Simulation summary

gaseous SiCl2I2, 10 Pa in a N₂ background of 100 Pa
functional: unimolecular rate theory on ωB97M(2)//PBE0-D3(BJ)
remark: the same calculation in ωB97M-V missed its lab check on main-group rates
log10 of an upper bound on the total one-step unimolecular decomposition rate in s⁻¹ (100 °C): -24.6
log10 of an upper bound on the total one-step unimolecular decomposition rate in s⁻¹ (200 °C): -16.4
log10 of an upper bound on the total one-step unimolecular decomposition rate in s⁻¹ (300 °C): -11.2
log10 of an upper bound on the total one-step unimolecular decomposition rate in s⁻¹ (400 °C): -7.6
temperature at which an upper bound on the total one-step unimolecular decomposition rate reaches 0.01 s⁻¹: 675 °C

gaseous SiI3OC(CH3)(CHC(CH3)(O)), 10 Pa in a N₂ background of 100 Pa
functional: unimolecular rate theory on CCSD(T)//PBE0-D3(BJ)
remark: the same calculation in ωB97M-V missed its lab check on main-group rates; faster routes may be missing
log10 of an upper bound on the total one-step unimolecular decomposition rate in s⁻¹ (100 °C): -1.5
log10 of an upper bound on the total one-step unimolecular decomposition rate in s⁻¹ (200 °C): 2.3
log10 of an upper bound on the total one-step unimolecular decomposition rate in s⁻¹ (300 °C): 4.8
log10 of an upper bound on the total one-step unimolecular decomposition rate in s⁻¹ (400 °C): 6.1
temperature at which an upper bound on the total one-step unimolecular decomposition rate reaches 0.01 s⁻¹: 90 °C